Calculations on SrTiGe2O7 [C2, no. 5] with r2SCAN yield a formation energy from the elements of -2.5 eV per atom.

Calculations on Ba3MnSn2O9 [P-3m1] with r²SCAN+U yield a Curie–Weiss temperature of -13 K.